First-principles data

crystal	space group	method	remark	result
Ga2Y3N5	R3m	r2SCAN+D3(BJ)-ATM	-	direction-averaged hole mass m_h (harmonic mean) 4.345 m_e
BaAl2Se4	Ama2	r2SCAN+D4	-	direction-averaged hole mass m_h (harmonic mean) 0.639 m_e
Cu2CaSiSe4	I-42m	optB88-vdW	-	direction-averaged hole mass m_h (harmonic mean) 0.730 m_e
NbGaF6	P312	WC	-	direction-averaged hole mass m_h (harmonic mean) 1.390 m_e
Li2SiS3	Cc	LDA	doubtful	direction-averaged hole mass m_h (harmonic mean) 2.157 m_e
CsRb4Cl5	Immm	TASK	doubtful	direction-averaged hole mass m_h (harmonic mean) 1.962 m_e
Y2In2GaN5	R-3m	MS-PBEl	-	direction-averaged hole mass m_h (harmonic mean) 0.660 m_e
Cs4H4S2TeSe	Cm	PBEsol	doubtful	direction-averaged hole mass m_h (harmonic mean) 0.917 m_e
CdCoS2	P-4m2	LAK	not the ground state	direction-averaged hole mass m_h (harmonic mean) 0.993 m_e; max. atomic spin moment m_s 2.574 μB
AlScGe2O7	C2	r2SCAN+D3(BJ)	-	direction-averaged hole mass m_h (harmonic mean) 3.432 m_e
MgTlInZnF6	F-43m	AM05+U	doubtful	direction-averaged hole mass m_h (harmonic mean) 1.165 m_e
Fr5CuO2Te	P4/mmm	r²SCAN	doubtful	direction-averaged hole mass m_h (harmonic mean) 2.275 m_e
CaMgZnWO6	R3	r²SCAN	doubtful	direction-averaged hole mass m_h (harmonic mean) 3.409 m_e
Cs2PbSe2O8	R-3m	r²SCAN	-	direction-averaged hole mass m_h (harmonic mean) 2.725 m_e
Ca2Sb2O7	C2/m	AM05	-	direction-averaged hole mass m_h (harmonic mean) 2.311 m_e
AlSbSiS	P3m1	GAM	doubtful	direction-averaged hole mass m_h (harmonic mean) 0.237 m_e
Ba2Mg2P2O	I4/mmm	r²SCAN	-	direction-averaged hole mass m_h (harmonic mean) 0.692 m_e
Cs2Rb2TlBr5	C2	r²SCAN	doubtful	direction-averaged hole mass m_h (harmonic mean) 1.524 m_e
K2NaTa3O9	P-3m1	HISS+SOC	doubtful	direction-averaged hole mass m_h (harmonic mean) 1.344 m_e
LiAgAl2Te3Se	Cm	BEEF-vdW	doubtful	direction-averaged hole mass m_h (harmonic mean) 0.624 m_e
Ca3CdO4	Pm-3m	r²SCAN	doubtful	direction-averaged hole mass m_h (harmonic mean) 0.857 m_e
Rb3AgBr2	I4/mmm	MS0	doubtful	direction-averaged hole mass m_h (harmonic mean) 1.059 m_e
Ag2GaBSe4	I-4	LDA	doubtful	direction-averaged hole mass m_h (harmonic mean) 0.611 m_e
Cd6ZnSe3Te4	R3m	r²SCAN	-	direction-averaged hole mass m_h (harmonic mean) 0.278 m_e